Calculated properties

Within PBEsol+D3(BJ), a (100) thin film of La3B2N4 (ca. 7 Å thick) is found to have an electronic density of states near the Fermi level (within about 0.2 eV) of 0.352 states/eV per atom.
Within DFT (PBEsol), a neutral Ta vacancy in Ta2CrS6 in C2/m (36-atom cell) is found to have a total spin magnetic moment of the cell of 10.76 Bohr magnetons and a largest local spin magnetic moment μ_spin of 3.021 Bohr magnetons.
Within r2SCAN+rVV10, In substituting for Sn (site 2 of 4) in Sn8GeSi7 in P-4 (1 in 16) is found to have an energy of substitution of 0.21 eV.
Within PBEsol+DMFT, Fe4Al3Si in P4/mmm is found to have a maximum long-time d-shell magnetic moment in the paramagnetic phase of 0.529 Bohr magnetons, a largest instantaneous d-shell moment m_inst of 1.695 Bohr magnetons and an effective mass enhancement of 1.569.
A (11-20) thin film of Ni2AgIn2 (≈9 Å thick, Ag → Co substitution at the outermost Ag sites) was studied in r2SCAN meta-GGA, where its electronic density of states near the Fermi level (within about 0.2 eV) equals 0.586 states/eV per atom, its spin polarization around the Fermi energy equals -7.98 % and its largest local spin magnetic moment μ_spin equals 1.939 Bohr magnetons.
Neutral antisite Sb on the Cu sublattice (Sb_Cu) (site 1 of 2) in orthorhombic Pd5Cu2Sb in Fmmm, no. 69 (vs. pure elements, 32 atoms/cell) was studied in r2SCAN meta-GGA, where its defect formation energy equals -0.69 eV.
Br replacing Te (Br_Te) in rhombohedral Hf2Te3 in R-3, no. 148 (site fraction 1/18) was studied in PET-OMAD-S (machine-learned potential), where its energy of substitution equals 0.10 eV.
Within r2SCAN+D3(BJ), an isolated sheet of monoclinic Sb4S2SeTe3 in Cm, no. 8 (thickness of 2 layers) is found to have a hole effective mass (harmonic mean over directions) of 0.649 m0.
Within r2SCAN meta-GGA, monoclinic TiNbCo16 in C2/m, no. 12 (remark: doubtful) is found to have a formation energy from the elements of -0.02 eV/atom.
The neutral O vacancy (V_O) (6-fold site) in tetragonal Na4NpO5 in I4/m, no. 87 (vs. pure elements, 30 atoms/cell) was studied in r2SCAN meta-GGA (remark: doubtful: it includes the strain energy of another functional's geometry), where its defect formation energy equals 5.12 eV.
tetragonal Mn3Ni2(110) in P4/mmm, no. 123 (slab thickness = 7.8 Å) was studied in r2SCAN+rVV10 (remark: doubtful), where its spin polarization around the Fermi energy equals -39.52 %.
BaSr2O3 in Immm was studied in r2SCAN+D4 (remark: doubtful), where its hole effective mass (harmonic mean over directions) equals 0.950 m0.
S substituting for Te (site 2 of 2) in Pt3Se4Te2 in R3 (1 in 8) was studied in r2SCAN-L (remark: doubtful: it includes the strain energy of another functional's geometry), where its energy of substitution equals -0.04 eV.
Within TM, O replacing H (O_H) in cubic K2SiH6 in Fm-3m, no. 225 (site fraction 1/24) (remark: doubtful: the moment doesn't fit the electron count, so bands are partly filled on this k-mesh) is found to have a total spin magnetic moment of the cell of 0.705 Bohr magnetons and a largest local spin magnetic moment μ_spin of 0.070 Bohr magnetons.
Sn replacing Al (Sn_Al) (next to 6 Ni) in trigonal Pt2Ni2Cu2Al9 in P-3m1, no. 164 (site fraction 1/27) was studied in HSE06 hybrid DFT, where its energy of substitution equals 0.96 eV.
Within HSE06 hybrid DFT, N replacing S (N_S) (site 2 of 3) in monoclinic Sc5GeS5 in C2/m, no. 12 (site fraction 1/20) is found to have an electronic density of states near the Fermi level (within about 0.4 eV) of 0.161 states/eV per atom.